## GeSb2Te4 (R-3m), neutral Te-on-Ge antisite, 28-atom cell, from the pure elements
PBE results
E_f: 0.21 eV

## Cs5RbCl6 (P-3m1), I substituting for Cl (site 3 of 3), 1 in 18
PBEsol results
substitution energy: 0.81 eV

## hcp zinc(101̄0) surface (P6₃/mmc), 11.4 Å thick layer
PBE results
vacuum work function: 4.27 eV
experimental value: Zn (P63/mmc): work function 4.4 eV (thermionic emission)

## In₃P₂Sb (P3m1), substitutional As impurity at the P site (As_P) (site 1 of 2), 1 in every 8 substituted
MACE-MPA-0+D3(BJ) (machine-learned potential) results
substitution energy: -0.09 eV

## Zn₂MgO₃(100) surface (C2), 14.5 Å thick layer
rigid-ion Morse (force field) results
surface energy: 1.29 J/m²

## ReTa (Cmmm), neutral Ta vacancy defect (v_Ta), 32 atoms per supercell
PBE results
DOS within ~0.4 eV of E_F: 0.568 states/eV per atom

## InBP2 (R3m), (11-20) surface, 7.4 Å film
PBE results
valence band maximum below the vacuum level: 4.97 eV

## Al₆N₅P (Cm), neutral Al vacancy defect (v_Al) (site 1 of 6), 36 atoms per supercell
HSE06@PBE results
computed HOMO-LUMO gap: 1.362 eV
total spin magnetic moment of the cell: 1 μ_B
maximum local spin moment: 0.217 μ_B

## WSSe (P3̄m1), neutral S vacancy defect (v_S), (0001) biaxial strain ε = +1.5% (indexed on the ordered crystal's axes), 24 atoms per cell
PBE+D3(BJ) results
average displacement of first-nearest-neighbor atoms away from the defect site: -0.044 Å
greatest distance moved by any host atom: 0.049 Å

## Zn₄CdSe₅(100) surface (I4̄m2), 4.0 Å thick layer
LDA results
surface energy: 0.43 J/m²

## Co₉NbTa₂(0001) surface (P3̄m1), 18.9 Å thick layer
PBE results
DOS within ~0.2 eV of E_F: 1.251 states/eV per atom

## VTiSi₄(010) surface (Amm2), 5.2 Å thick layer
PBEsol results
remark: doubtful: it includes the strain energy of another functional's geometry
surface energy: 2.24 J/m²

## Al₂GaInN₄(112̄0) surface (P3m1), 4.9 Å thick layer
PBE results
average nearest-neighbor distance: 1.886 Å
height difference between the highest and lowest nuclei in the film: 3.680 Å
minimum interatomic distance: 1.808 Å

## Co₂Rh(010) surface (Immm), 3.6 Å thick layer
PBE results
vacuum work function: 4.56 eV

## Si₂GeC (P4̄m2)
PET-OMAD-S (machine-learned potential) results
mean atomic volume: 15.0 Å³ per atom

## zircon-type ZrSiO₄
HSE06@PBE results
computed bandgap: 7.07 eV
experimental value: band gap 6.5 eV (body-centred tetragonal, approximate)